Calculated properties

[r²SCAN+rVV10] Zr2N (space group I41/amd): enthalpy of formation = -1.43 eV atom⁻¹
[GGA-PBEsol] tetragonal Cu₂ZnGeTe₄ (space group I-42m), In substitutional on Ge (InGe), on 1 of 4 sublattice sites: ΔE_sub = -0.58 eV
[GGA-PBEsol] tetragonal ordered NbCoSi₀.₅Ge₀.₅ (space group P-4m2): calculated VBM–CBM gap = 0.92 eV
[r²SCAN] Ga2Al4N3P3 (space group Cm), neutral Al vacancy (site 4 of 4), 48-atom cell (remark: doubtful: the result may have an error that comes from the set-up or the analysis): mean outward displacement of first-shell atoms from the defect site = 0.375 Å